Computed values

compound; space group; theory; remark; result
monoclinic Ca2CdCl6; C2/m, #12; hybrid DFT (HSE06); -; "calculated least direct gap 5.37 eV; calculated band gap with spin-orbit coupling 5.37 eV"
monoclinic Tl3TmBi2Te6; C2/m, #12; hybrid DFT (HSE06); 4f levels left out; calculated least direct gap 1.41 eV
monoclinic ZrV2O6; Cm, #8; hybrid DFT (HSE06); -; calculated least direct gap 2.78 eV
triclinic BaAg2GeTeSe3; P1, #1; hybrid DFT (HSE06); -; "calculated least direct gap 0.63 eV; calculated band gap with spin-orbit coupling 0.64 eV; calculated least direct gap with spin-orbit coupling 0.64 eV"
rhombohedral Rb3KCdCl6; R-3c, #167; hybrid DFT (HSE06); -; "calculated least direct gap 5.65 eV; calculated band gap with spin-orbit coupling 5.54 eV"
CsTmBeSe3; P21/m; hybrid DFT (HSE06); 4f levels left out; calculated least direct gap 2.89 eV
TlBa2AcF8; I-4m2; hybrid DFT (HSE06); -; "calculated least direct gap 6.45 eV; calculated band gap with spin-orbit coupling 6.07 eV; calculated least direct gap with spin-orbit coupling 6.18 eV"
monoclinic Cs2Bi2PaTe6; C2/m, #12; r2SCAN+rVV10; -; "calculated least direct gap 0.90 eV; calculated band gap with spin-orbit coupling 0.26 eV"
Rb2CeNpS6; Fm-3m; hybrid DFT (HSE06); -; calculated least direct gap 0.80 eV
triclinic Cu2NbV3(PO4)6; P1, #1; hybrid DFT (HSE06); -; calculated least direct gap 0.29 eV
monoclinic NaIn(PO4)F; C2/c, #15; hybrid DFT (HSE06); -; "calculated least direct gap 5.42 eV; calculated band gap with spin-orbit coupling 5.38 eV"
monoclinic CaZnF5; C2/c, #15; hybrid DFT (HSE06); -; calculated least direct gap 1.09 eV